DFT results

According to r2SCAN, Ti2InN MAX phase has a density of 6.52 g/cm^3, an energy relative to competing phases of -52 meV atom⁻¹, a cohesive energy of 5.35 eV per atom and a DOS at EF of 0.54 per eV per atom. When it is measured, the density is 6.54 g/cm³ (theoretical density from lattice parameters).
According to r2SCAN, trigonal cadmium metaarsenate (No. 162) has a formation energy of -1.4 eV per atom.
According to r2SCAN, a (011)-oriented surface of monoclinic MnGa6 (No. 11) has a surface energy σ of 0.7 J m-2.
According to LDA, a (211)-oriented surface of cubic Sc4Ru7Ge6 (No. 229) has a WF of 4.3 eV.
According to r2SCAN, schreibersite (triiron phosphide) has an atomic volume of 11 Å³ per atom.
According to HSE06, rhombohedral Lu3AlO6 (No. 148) has a calculated minimum vertical gap between the valence and conduction bands of 6.31 eV.
According to r2SCAN, IrO2 (P42/mnm) has a density of 11.70 g/cm^3, an energy relative to competing phases of -246 meV atom⁻¹, a cohesive energy of 5.22 eV per atom and a DOS at EF of 0.47 per eV per atom. When it is measured, the density is 11.7 g/cm³ and the cohesive energy is 4.6736 eV per atom (tetragonal, 0 K).
At the AFQMC on cohesion (against r2SCAN) level, trigonal MgBe2P2 (No. 164) shows a cohesive energy correction ΔE_coh from AFQMC of -0.06 eV per atom.
At the r2SCAN level, a (010)-oriented surface of monoclinic HfSnO4 (No. 13) shows a surface energy σ of 1.5 J m-2.
According to r2SCAN, Sc2V2C3 (P4/mmm) has a density of 4.48 g/cm^3, an energy relative to competing phases of 310 meV atom⁻¹, a cohesive energy of 6.10 eV per atom and a DOS at EF of 0.29 per eV per atom.
At the r2SCAN level, a (010)-oriented surface of monoclinic aluminum selenide (No. 9) shows a surface energy σ of 0.4 J m-2.
According to PBEsol+DMFT at 600 K with a fixed double counting, paramagnetic, Ni5Ge (Cmme) has a paramagnetic DMFT band gap of 0.0 eV, a ratio of the DMFT effective mass to the band mass of 1.71, a linear specific-heat coefficient γ (DMFT, per f.u.) of 25.9 mJ/(mol K²), a highest DMFT-calculated instantaneous local moment along the quantization axis of 1.02 μB and a largest persistent on-site moment along one axis in the paramagnetic DMFT solution of 0.21 μB.